W (Pm-3n), dissolved Ti | RPBE on r²SCAN geometries (remark: the same calculation in r2SCAN missed its lab check on differences between solutes) | equilibrium activation enthalpy of vacancy-assisted diffusion, with its most stable site as the zero of energy: 6.35 eV
hexagonal Hf (P6_3/mmc), La dissolved | RPBE on r²SCAN geometries (remark: the same calculation in r2SCAN missed its lab check on differences between solutes) | equilibrium activation enthalpy of vacancy-assisted diffusion, with its most stable site as the zero of energy: 2.89 eV